First-principles data

Formula, Space group, System, Theory, Result, experimental value
C₄GeSn₅, P3m1, -, rVV10, density 6.208 g/cm³; mean distance to the nearest neighbour 2.275 Å; lattice constant a 3.708 Å; lattice constant c 16.05 Å; mean distance from the Sn site to its first shell of neighbours 2.251 Å, -
IrMo₃Pt₂Si₃, P3m1, -, DFT-PBE, density 10.35 g/cm³; mean distance to the nearest neighbour 2.505 Å; lattice constant a 4.063 Å; lattice constant c 10.71 Å; mean distance from the Ir site to its 8 nearest neighbours 2.512 Å, -
CoNi₂Ru, F4̄3m, -, DFT-PBEsol, density 10.05 g/cm³; mean distance to the nearest neighbour 2.460 Å; lattice constant a 5.681 Å; mean distance from the Ru site to its 8 nearest neighbours 2.460 Å, -
rock-salt TiN, Fm-3m, +2% uniaxial strain along [001], DFT-PBEsol, density 5.446 g/cm³; mean distance to the nearest neighbour 2.097 Å; shortest distance from Ti to its first shell of neighbours 2.097 Å; longest distance from Ti to its first shell of neighbours 2.145 Å; mean transverse strain -0.294 %, "unstrained TiN (cubic, Fm-3m): density 5.44 g/cm³ (theoretical density)"